Calculated properties

## bare Mo(110) as against amorphous SiO2 with 4.1 × 10¹⁴ OH/cm², initial uptake of (tert-butylimido)tris(dimethylamido)tantalum with no inhibitor, partial pressure of the precursor: 10 Pa
transition-state theory on r2SCAN+rVV10 (no better than guessing on published processes) results
remark: this method missed its lab check on sticking probabilities; first steps on ideal surfaces, not a film's selectivity; one patch of a glass that a learned potential made; the slab has a lower form; this approach missed its lab check on selectivity; uptake on Mo(110) may be too high
lg of the substrate-to-substrate uptake rate ratio, Mo(110) divided by SiO2, T = 150 °C: 0.0
lg of the substrate-to-substrate uptake rate ratio, Mo(110) divided by SiO2, T = 250 °C: 0.0
lg of the substrate-to-substrate uptake rate ratio, Mo(110) divided by SiO2, T = 350 °C: 0.1